| Crystal | Space group | Case | Method | Remark | Substitution energy [eV] |
|---|---|---|---|---|---|
| MoSi2-type AlAu2 | I4/mmm | Cr-on-Al substitution, 1/9 substitution | DFT-r2SCAN | - | 0.59 |
| tetragonal Al3Rh2Nb | P4/mmm | Sn-on-Al substitution (8-fold site), 1/12 substitution | PET-MAD-S 1.6 (machine-learned potential) | - | 2.21 |
| FrYO2 | P63/mmc | N substituting for O, 1 in 16 | DFT-PBEsol | - | 5.51 |
| orthorhombic Ga2Zn5La | Immm | Al-on-Ga substitution, 1/8 substitution | DFT-r2SCAN | - | 0.28 |
| keatite (SiO2) | - | Ga-on-Si substitution (site 1 of 2), 1/12 substitution | DFT-PBEsol | - | 5.74 |
| monoclinic AlZnTi3 | C2/c | In-on-Al substitution, 1/6 substitution | DFT-r2SCAN | - | 0.34 |
| rhombohedral B2PSb | R3m | As-on-P substitution (site 2 of 2), 1/18 substitution | DFT-PBEsol | doubtful: the cell isn't fully relaxed | 0.43 |
| tetragonal PtV7 | I4/mmm | Nb-on-vanadium substitution (next to 4 Pt and 10 V), 1/28 substitution | DFT-r2SCAN | - | 0.16 |
| orthorhombic Ti2NbHfO8 | Pmm2 | N-on-O substitution (site 8 of 8), 1/16 substitution | DFT (LDA) | doubtful: it includes the strain energy of another functional's geometry | 2.85 |
| chalcopyrite CdGeP2 | I-42d | Au-on-Ge substitution, 1/10 substitution | rev-vdW-DF2 | doubtful: it includes the strain energy of another functional's geometry | 1.84 |
| Sc6IrTe2 | P31m | P substituting for Te, 1 in 12 | DFT-PBEsol | - | -0.36 |
| monoclinic Li6S2Se | C2/m | As-on-S substitution, 1/8 substitution | MACE-MPA-0 (machine-learned potential) | - | 2.72 |
| pavonite (Bi3AgS5) | - | Cd-on-Bi substitution (site 1 of 3), 1/18 substitution | DFT-r2SCAN | doubtful | -0.20 |
| orthorhombic ordered W0.5Mo0.5S0.5Se1.5 | Pmm2 | P-on-S substitution, 1/8 substitution | r2SCAN+D3(BJ) | - | 1.78 |
| Ta2WMoSe8 | P3m1 | Nb substituting for Ta (site 2 of 2), 1 in 6 | r2SCAN+D3(BJ) | doubtful: it includes the strain energy of another functional's geometry | -0.19 |
| trigonal NbS | P3m1 | Ga-on-Nb substitution, 1/18 substitution | PET-OMat-S (machine-learned potential) | - | 1.78 |
| AuZn4Ga | P4/mmm | Si substituting for Ga, 1 in 4 | rev-vdW-DF2 | doubtful: it includes the strain energy of another functional's geometry | 0.58 |
| triclinic ordered MgPb2S1.5Se1.5 | P1 | Sb-on-S substitution (site 2 of 3), 1/6 substitution | r2SCAN+SOC | doubtful: it includes the strain energy of another functional's geometry | 2.09 |
| monoclinic Al7Mg2Ca3 | C2/m | Hg-on-Al substitution (6-fold site), 1/21 substitution | OFR2 | doubtful: it includes the strain energy of another functional's geometry | -0.02 |
| tetragonal Ru2Ca2O7 | I41/amd | Se-on-Ru substitution, 1/8 substitution | r2SCAN+rVV10 | - | 1.42 |
| tetragonal InLa2Ge2 | P4/mbm | Hg-on-In substitution, 1/6 substitution | PET-OMAD-S (machine-learned potential) | doubtful: the cell isn't fully relaxed | -0.03 |
| monoclinic AuPd | C2/m | Cu-on-Au substitution, 1/18 substitution | DFT-HSE06 | - | -0.12 |
| trigonal Ta5HfN6 | P-3m1 | B-on-N substitution (site 3 of 3), 1/24 substitution | DFT-HSE06 | - | 2.03 |
| Si | - | Ir at a substitutional site, 1/54 substitution | DFT (LDA) | doubtful | 0.29 |